* (Ca, Hf)-codoped w-Al0.67Sc0.33N with Ca on 4.17% and Hf on 4.17% of cation sites, cell and ions relaxed to zero stress, one Al28Sc16Hf2Ca2N48 SQS cell, single ferroelectric domain: GGA-PBEsol (remark: the same calculation in r2SCAN+rVV10 missed its lab check) piezoelectric modulus d33 40.1 pm/V, piezoelectric modulus d31 -14.5 pm/V, piezoelectric modulus d15 -2.8 pm/V, thin-film piezoelectric coefficient d33,f along c, substrate-clamped 16.91 pm/V
* S-for-anion substituted Pca21 HfO2, 1.56% of the anion sites, at zero stress, Hf32O63S supercell without domain walls, tensor axes: 1 long axis, 3 along P (P = 0 in fluorite): r²SCAN+rVV10 (remark: not checked against measurements) piezoelectric modulus d33 -2.5 pm/V, piezoelectric modulus d31 -2.3 pm/V, piezoelectric modulus d32 -1.9 pm/V, piezoelectric modulus d15 -2.4 pm/V, piezoelectric modulus d24 6.9 pm/V, thin-film piezoelectric coefficient d33,f along c, substrate-clamped -3.83 pm/V
* (Be, Hf)-codoped w-GaN with Be on 4.17% and Hf on 4.17% of cation sites, cell and ions relaxed to zero stress, one Ga44Be2Hf2N48 SQS cell, single ferroelectric domain: LDA (remark: the same calculation in r2SCAN+rVV10 missed its lab check) piezoelectric modulus d33 3.1 pm/V, piezoelectric modulus d31 -1.6 pm/V, piezoelectric modulus d15 -3.3 pm/V, thin-film piezoelectric coefficient d33,f along c, substrate-clamped 2.26 pm/V
* HfO2 (polar orthorhombic, No. 29) doped with Y on 3.12% of cation sites and H on 1.56% of anion sites, 0 GPa, Hf31YO63H quasirandom supercell, single configuration, single domain, 1-axis on the long axis, 3-axis on the polarization vector as defined from cubic fluorite: r²SCAN (remark: not checked against measurements) piezoelectric modulus d33 -1.6 pm/V, piezoelectric modulus d31 -3.5 pm/V, piezoelectric modulus d32 -1.7 pm/V, piezoelectric modulus d15 -3.0 pm/V, piezoelectric modulus d24 6.4 pm/V, thin-film piezoelectric coefficient d33,f along c, substrate-clamped -3.08 pm/V
* Hf0.5Zr0.5O2 (polar orthorhombic, No. 29) doped with Y on 6.25% of cation sites and Cl on 3.12% of anion sites, 0 GPa, Hf15Zr15Y2O62Cl2 quasirandom supercell, single configuration, single domain, 1-axis on the long axis, 3-axis on the polarization vector as defined from cubic fluorite: GGA-PBEsol (remark: not checked against measurements) piezoelectric modulus d33 -2.8 pm/V, piezoelectric modulus d31 -2.5 pm/V, piezoelectric modulus d32 -2.8 pm/V, piezoelectric modulus d15 -2.8 pm/V, piezoelectric modulus d24 7.7 pm/V, thin-film piezoelectric coefficient d33,f along c, substrate-clamped -4.54 pm/V
* Hf0.5Zr0.5O2 (polar orthorhombic, No. 29) doped with Zn and W on 6.25% and 6.25% of the cation sites respectively, 0 GPa, Hf14Zr14Zn2W2O64 quasirandom supercell, single configuration, single domain, 1-axis on the long axis, 3-axis on the polarization vector as defined from cubic fluorite: LDA (remark: not checked against measurements) piezoelectric modulus d33 -2.8 pm/V, piezoelectric modulus d31 -2.7 pm/V, piezoelectric modulus d32 -1.9 pm/V, piezoelectric modulus d15 -2.3 pm/V, piezoelectric modulus d24 9.0 pm/V, thin-film piezoelectric coefficient d33,f along c, substrate-clamped -4.39 pm/V
* polar orthorhombic (Pca21) Hf0.5Zr0.5O2 with Ba on 3.12% of the cation sites and W on 3.12% of the cation sites, stress-free, one quasi-random Hf15Zr15BaWO64 cell, single domain, axis 1 the long one and 3 along the polarization as counted from fluorite: LDA (remark: not checked against measurements) piezoelectric modulus d33 -3.8 pm/V, piezoelectric modulus d31 -3.1 pm/V, piezoelectric modulus d32 -1.5 pm/V, piezoelectric modulus d15 -2.4 pm/V, piezoelectric modulus d24 9.4 pm/V, thin-film piezoelectric coefficient d33,f along c, substrate-clamped -5.47 pm/V